r2SCAN meta-GGA gives Ca4Se3Cl2 (C2/m) an electronic dielectric permittivity εel (r2SCAN meta-GGA) of 3.92.

r2SCAN meta-GGA gives Lu4Ge2O (I4/mmm, #139) (remark: the magnetic order is undecided) a maximum local magnetic moment of 0.15 μ_B, a saturation magnetic polarisation Js of 0.11 T, an absolute value of the spin polarization at EF of 8 % and an energy of the lowest non-ferromagnetic order relative to the ferromagnetic state of 27.8 meV per magnetic atom.

In experiments on WC (P-6m2), the formation enthalpy is -8.9 kcal/mol, or -0.193 eV/atom (298 K). r2SCAN meta-GGA gives the tungsten carbide WC (P6_3/mmc, #194) (non-spin-polarized) a formation enthalpy of -0.12 eV/atom.

r2SCAN+U predicts that CrClF2 (I41/amd) has a magnetic moment of 0.00 μB/atom.

r2SCAN meta-GGA gives the hafnium manganese phosphide HfMnP (Pnma, #62) a theoretical limit of the maximum energy product (self-consistent r2SCAN) of 63 kJ/m³ and a r2SCAN saturation magnetization μ_0M_s of 0.56 T.

r2SCAN+U predicts that the cesium chromium titanium chloride Cs2CrTiCl6 (P2/c, #13) has a magnetic moment of 0.00 μB/atom.

a fit to the RPA's screening (on r2SCAN's bands) predicts that SrAg2SiS4 (I-42m, #121) has an inverse range of the dielectric screening of 1.29 Å⁻¹.

the learned potential PET-OMATPES, at its own relaxed structure and not DFT's predicts that the sodium nickel oxide Na3Ni2O5 (C2/m, #12) has a V0 (MLIP-relaxed structure) of 9.98 Å³/atom, an E_f (MLIP energies, MLIP-relaxed geometries) of -1.356 eV/atom and an energy relative to competing phases from a machine-learning potential at its own optimized geometries of 40 meV atom⁻¹.

r2SCAN+U gives the potassium nickel chromium fluoride KNiCrF6 (Imma, #74) a mean atomic volume of 14.7 Å³/atom.

r2SCAN+rVV10 gives Zr3N3TeF (Cmcm) a crystal density of 6.00 g/cm³, a ΔE vs. competing phases of 53 meV atom⁻¹ and a cohesive energy of the solid of 6.56 eV/atom.

Experimentally, MnTiF6 (VF3 type, R-3c) has a density of 3.09 g/cm³ (powder, X-ray density). r2SCAN+U gives the manganese titanium fluoride MnTiF6 (R-3, #148) a crystal density of 3.23 g/cm³ and a ΔE vs. competing phases of -68 meV atom⁻¹.

r2SCAN with spin-orbit coupling predicts that cubic perovskite PbHfO3 has a r2SCAN spin splitting at the valence band maximum of 0.000 meV, an αR (VBM, r2SCAN) of 0.00 eV Å, a CBM spin splitting (r2SCAN) of 0.000 meV, a r²SCAN conduction-band-edge Rashba constant of 0.00 eV Å and a valley splitting Δv of the valence band edge at the r²SCAN level of 0.000 meV.

r2SCAN meta-GGA predicts that the barium antimonide BaSb3 (C2/m, #12) has a formation enthalpy of -0.69 eV/atom.

r2SCAN+U gives Na5V2F9 (Cm) a mean atomic volume of 13.4 Å³/atom.

r2SCAN meta-GGA predicts that the cesium magnesium chloride Cs3MgCl5 (I4/mcm, #140) has a mean atomic volume of 35.4 Å³/atom.

r2SCAN meta-GGA gives the lutetium hafnium oxide Lu2Hf4O11 (Cm, #8) a formation enthalpy of -3.83 eV/atom.